Calculated properties

crystal	space group	system	theory	remark	result
Cs₅C₁₆	R3̄m, rhombohedral	-	r2SCAN+rVV10	-	magnetic moment per atom 0.00 μB/atom
BeGaAlGeN₄	Pc, monoclinic	-	DFT-r2SCAN	-	atomic volume 10.0 Å³ per atom
Cs2MgO2	Ibam	-	DFT-r2SCAN	-	atomic volume 23.1 Å³ per atom
TiVO4(OH)	P21/c	(100) surface	r2SCAN+U+rVV10	-	surface energy 0.57 J/m2
(101̄7) YSI surface	R3m, rhombohedral	-	r2SCAN+rVV10	may be polar	surface energy 0.48 J/m2
Ba3TiO5	I4/mcm	-	DFT-HSE06	-	formation energy from the elements -2.99 eV/atom
CoAl₇O₁₂	R3̄, rhombohedral	-	DFT-r2SCAN	-	G 164 GPa; tensile modulus 406 GPa
Sr4Zn3Si3O13	P-43n	-	DFT-r2SCAN	-	ρ_calc 3.68 g cm⁻³; formation energy ΔEcp relative to the most competing phases 115 meV per atom; crystal binding energy relative to isolated atoms 5.47 eV/atom
PbNi₂O₃	P4/nmm, tetragonal	-	r2SCAN+U	-	maximum local magnetic moment 1.65 Bohr magnetons; magnetisation μ0M 0.00 T; magnetic energy difference ΔE = E_other − EFM (lowest-energy other order) -89.3 meV per magnetic atom
Cs₂AgVTe₄	Fddd, orthorhombic	-	r2SCAN+rVV10	-	ρ_calc 5.02 g cm⁻³; formation energy ΔEcp relative to the most competing phases 22 meV per atom; crystal binding energy relative to isolated atoms 3.21 eV/atom
Hf3N4	C2/c	-	DFT-r2SCAN	-	formation energy from the elements -1.83 eV/atom
Mg3SnMo6O16	R-3m	-	DFT-r2SCAN	-	ρ_calc 5.30 g cm⁻³; formation energy ΔEcp relative to the most competing phases 79 meV per atom; crystal binding energy relative to isolated atoms 5.59 eV/atom